Task: estimate the r2SCAN+rVV10 result for a-ZrAlHfO<sub>x</sub> (Zr:Al:Hf = 57:33:10) (remark: a learned potential made the glass).
Answer: mass density (ρ) 5.33 g/cm^3

Q: What does r²SCAN give for CoB amorphous alloy (atomic ratio Co:B = 80:20) (remark: a learned potential made the glass)?
A: The mass density (ρ) is 8.385 g/cm^3, the mean coordination number (MCN) is 12.07, the avg. bond length is 2.394 angstrom and the formation energy is 0.041 eV per atom.

Q: What does r2SCAN+rVV10 give for amorphous tantalum niobium oxide (Ta<sub>0.87</sub>Nb<sub>0.13</sub>O<sub>2.5</sub>) (remark: a learned potential made the glass)?
A: The mass density (ρ) is 7.050 g/cm^3, the E is 89.687 GPa, the mean coordination of the cations is 5.649, the avg. bond length is 1.958 angstrom and the formation energy is -3.001 eV per atom.

Task: estimate the r²SCAN result for CoCrNb amorphous alloy (atomic ratio Co:Cr:Nb = 80:10:10) (remark: a learned potential made the glass).
Answer: mass density (ρ) 8.647 g/cm^3, mean coordination number (MCN) 12.54, avg. bond length 2.572 angstrom and formation energy 0.163 eV per atom